* RbInS₂ (rubidium indium sulfide) (C2/c, #15), (110) face, outermost layer 2 S, subsurface In, from the bulk band edges: DFT-HSE06 E_vac − E_CBM 2.79 eV
* Sc₃Si (scandium silicide) (P4₂/n, #86), (001) face, outermost layer Sc (out of ScSi), subsurface Si (out of ScSi) and 2 Sc: DFT-r2SCAN surface formation energy 1.39 J/m2
* (001) ordered ZnGeAs₀.₅P₁.₅ surface (C2, #5), outermost layer half a plane of As, subsurface Zn, from the bulk band edges: DFT-r2SCAN E_vac − E_CBM 3.44 eV
* (11-20) Cs₃Y₂(NH₂)₉ surface (R-3c, #167), outermost layer 2 H, subsurface 2 H and 2 Cs: DFT-r2SCAN displacement of surface hydrogen atoms away from the middle of the slab 0.01 angstrom
* MgMo₂O₅ (magnesium molybdenum oxide) (Cmcm, #63), (100) face, outermost layer MgMo₂O₅, subsurface MgMo₂O₅, from the bulk band edges: r2SCAN+U ionisation energy 4.69 eV
* LaPdIn₄ intermetallic (Cmcm, #63), (010) face, outermost layer 2 In, subsurface In and, on the other side, outermost layer In, subsurface La: DFT-r2SCAN average surface energy 0.89 J/m2, tensile surface stress averaged over both faces and all in-plane directions 0.8 N/m
* MgNbRu₂ intermetallic (P4/mmm, #123), (101) face, outermost layer half a plane of Mg, subsurface Ru: DFT-r2SCAN electron work function 3.99 eV
* PrNi₂Ge₂ (praseodymium nickel germanide) (I4/mmm, #139), (103) face, outermost layer Ni, subsurface Ge: DFT-r2SCAN direction-averaged surface stress (tensile positive) 0.1 N/m
* Cu2TiSe3 (C2/m), Se vacancy, site 4i at 0.42 0 0.64, in the growth that favours it most: r2SCAN with HSE06 band edges midgap formation energy 2.17 eV
* Sc₀.₇₃₃Y₀.₂₆₇S (Fm-3m, #225), random-alloy phase: DFT-r2SCAN alloy mixing energy E_mix 18.7 meV per atom, interaction parameter of mixing Ω_mix 0.191 eV per shared site, D_calc 3.95 g/cm^3, excess volume relative to Vegard's law 0.5 %
* Ba₂ZnTeO₆ (R-3m, #166), Ba vacancy defect, Wyckoff 6c, x = 0, y = 0, z = 0.28: r2SCAN with HSE06 band edges (remark: The perfect crystal gains by a distortion that a defect or a carrier set off in another calculation, so it is probably unstable at 0 K, and these numbers are for the undistorted form) number of unpaired electrons (q = +1) 1, number of unpaired electrons (q = 0) 0.00, number of unpaired electrons (q = -1) 1, number of unpaired electrons (q = -2) 0.00
* ordered GaSb₀.₂₅As₀.₇₅ (P-43m, #215), O incorporated on the Sb sublattice, defect formation energy minimized over growth conditions: r2SCAN+rVV10 with HSE06 band edges midgap formation energy 2.15 eV
* BiMgVO₅ (bismuth magnesium vanadium oxide) (P2₁/c, #14), Bi vacancy defect: DFT-HSE06 (remark: further charges may be stable) charge-state transition level (−/3−) referenced to the VBM 1.78 eV, charge-state transition level (−/3−) under the CBM 2.62 eV
* AgCrF₄ (silver chromium fluoride) (P2₁/c, #14), (10-1) face, outermost layer F, subsurface F and AgCr: r2SCAN+U direction-averaged surface stress (tensile positive) 0.6 N/m
* ordered AgInSe₁.₅S₀.₅ (C2, #5), Pr incorporated on the Ag sublattice, defect formation energy minimized over growth conditions: r2SCAN+rVV10 with HSE06 band edges (remark: further charges may be stable) midgap formation energy 2.00 eV
* (0001) ordered MoSe₁.₅S₀.₅ surface (P-6m2, #187), outermost layer Se, subsurface Mo, Se, Se, Mo, Se and Se, from the bulk band edges: r2SCAN+rVV10 E_vac − E_CBM 4.82 eV